formula & symmetry & functional & remark & ω_max(Γ) [cm^-1] \\
\hline
Y₃IrNi₂Al₃ & P-62m, no. 189 & PBEsol & without LO-TO splitting & 325 \\
RuNi4 & Immm & SevenNet-0 (machine-learned potential) & without LO-TO splitting & 257 \\
SrMgPd₂Ga & I-4m2, no. 119 & PBEsol & without LO-TO splitting & 267 \\
Ti₂TaFe & P4/mmm, no. 123 & PBEsol & without LO-TO splitting & 304 \\